chd adsorbed on Rh(111) precovered with 1.9 (MeCp) per nm², 1.57 nm² cell, chd: 1,3-cyclohexadiene | RPBE//rev-vdW-DF2 (remark: the same calculation in rev-vdW-DF2 missed its lab check on clean surfaces) | chemisorption or physisorption energy (negative if bound) -0.06 eV
ZrCp(NMe2)3 adsorbed on bare β-Si3N4(0001), coverage 0.67 × 10¹⁴ cm⁻², molecular state | ωB97M-V//r2SCAN+rVV10 (remark: not checked against measurements; partly dissociated, with a bond stretched by over 18%; the surface is metastable, as it has a lower form) | E_slab+ads − E_slab − E_ads,free -8.20 eV
I atom adsorbed on Ru(0001) at a CO precoverage of 9.8 nm⁻², surface cell area 1.02 nm² | rev-vdW-DF2 (remark: this method missed its lab check on clean surfaces) | chemisorption or physisorption energy (negative if bound) -2.94 eV | weakening of adsorption relative to the clean surface (positive if weaker) 0.76 eV
adsorbed N2H4 on Mo(110) with preadsorbed I at 5.3 atoms/nm², surface cell area 1.12 nm² | RPBE//rev-vdW-DF2 (remark: the same calculation in rev-vdW-DF2 missed its lab check on clean surfaces) | chemisorption or physisorption energy (negative if bound) -0.25 eV | weakening of adsorption relative to the clean surface (positive if weaker) 0.67 eV
Al(C2H5)3 adsorbed on the PF3-precovered (3.0 nm⁻²), Al/Rh-terminated RhAl(110) surface, surface cell area 1.01 nm² | optB88-vdW//rev-vdW-DF2 (remark: the same calculation in rev-vdW-DF2 missed its lab check on clean surfaces; a bond is so stretched that an adsorbate may be little more than its pieces; the layer rearranges into a higher form than its reference, and a lower one may exist; an adsorbed state may be short-lived; it may split as it lands) | chemisorption or physisorption energy (negative if bound) -1.10 eV | weakening of adsorption relative to the clean surface (positive if weaker) 0.62 eV
NO on fluorinated anatase-phase TiO2(101) with terminal and bridging F densities of 5.2 and 5.2 nm⁻², coverage 0.86 × 10¹⁴ cm⁻², molecular state | r2SCAN+rVV10 (remark: not checked against measurements; the gap nearly closes, so it's sensitive to the cell and method) | E_slab+ads − E_slab − E_ads,free -0.40 eV
O2 adsorption on GaN(10-10) bearing Ga–OH and N–H terminations, one per top atom, coverage 1.01 × 10¹⁴ cm⁻², molecular state | ωB97M-V//r2SCAN+rVV10 (remark: not checked against measurements) | E_slab+ads − E_slab − E_ads,free -0.16 eV
tetrakis(dimethylamido)hafnium(IV) on the clean GaP(110) surface, coverage 0.80 × 10¹⁴ cm⁻², molecular state | ωB97M-V//r2SCAN+rVV10 (remark: the same calculation in r2SCAN+rVV10 missed its lab check) | E_slab+ads − E_slab − E_ads,free -2.63 eV
WCl5 on mono-H-terminated Ge(100)-(2×1), both dimer atoms carrying one H each, coverage 0.78 × 10¹⁴ cm⁻², molecular state | rev-vdW-DF2//r2SCAN+rVV10 (remark: not checked against measurements) | E_slab+ads − E_slab − E_ads,free -0.83 eV
SiH2I2 adsorbed on Si-terminated IrSi(011) (b < a < c) precovered with 5.1 F nm⁻², surface cell area 1.57 nm² | rev-vdW-DF2 (remark: this method missed its lab check on clean surfaces; it may split as it lands) | chemisorption or physisorption energy (negative if bound) -0.91 eV
HN(CH3)2 adsorbed on Al-terminated γ-TiAl(110) precovered with 17.5 Al per nm², surface cell area 1.37 nm² | r2SCAN+rVV10//rev-vdW-DF2 (remark: the same calculation in rev-vdW-DF2 missed its lab check on clean surfaces; the slab's lower magnetic state isn't used) | chemisorption or physisorption energy (negative if bound) -1.23 eV | weakening of adsorption relative to the clean surface (positive if weaker) 0.03 eV
ZrCp(NMe2)3 adsorbed on hydroxylated β-Ga2O3(010), with 5.8 terminal OH and 5.8 bridging OH per nm², coverage 0.73 × 10¹⁴ cm⁻², molecular state | HSE06-D3//r2SCAN+rVV10 (remark: not checked against measurements) | E_slab+ads − E_slab − E_ads,free -1.28 eV